Calculated properties

Calculations on Al3SiP2ON7(10-1) surface in Pm with r2SCAN meta-GGA yield a surface energy of 1.4 J/m². With a learned potential, quasi-harmonic to first order, on a structure that the potential relaxed and DFT didn't, we obtain for TiSc2B4N in R-3m a mean linear thermal expansivity at 300 K calculated with a machine-learned force field (MLFF) of 5.8 ppm/°C, a mean α_L (ML potential, 300–1000 K) of 7.8 ppm/°C, a mean Grüneisen constant at 300 K using a machine-learned force field of 1.36, a thermal pressure coefficient αK_T at 300 K (MLIP) of 3.72 MPa/K, an a-axis CTE at 300 K (MLIP) of 4.9 ppm/°C and an α_b (300 K, MLIP) of 4.9 ppm/°C. With r2SCAN meta-GGA, we obtain for Re4MoN3 in P6_3/mmc a crystallographic density D_x of 16.61 g/cm3, a cohesive energy (E_coh) of 6.45 eV atom⁻¹ and a Fermi-level density of states of 0.306 per eV per atom. Calculations on ZnSiS3 in P42/mnm (start: r²SCAN) with G₀W₀@r²SCAN yield a smallest direct quasiparticle gap from G0W0 on top of r2SCAN of 5.18 eV and a direct QP gap minus fundamental QP gap (G_0W_0 from r2SCAN) of 0.42 eV. Calculations on Mg2GeSe3 in Imm2 with r²SCAN+rVV10 yield a net magnetic moment μ of 0.0 Bohr magnetons per atom. With r2SCAN meta-GGA, we obtain for Be2GeO4 in Pnma a crystallographic density D_x of 3.95 g/cm3, an energy above the convex hull of competing phases of 82 meV/atom and a cohesive energy (E_coh) of 5.67 eV atom⁻¹. In the lab, Be2GeO4 (R-3) shows a density of 3.868 g/cm³. Calculations on the (11-2) surface of YZr5N4 in C2/m with r2SCAN meta-GGA yield a surface energy of 1.5 J/m². Calculations on HfNdSi4C2N5 in Cc (temperature: 300) with r2SCAN meta-GGA yield a κ_L,c(300 K) from DFT (r2SCAN) + phonon BTE of 3.52 W m⁻¹ K⁻¹.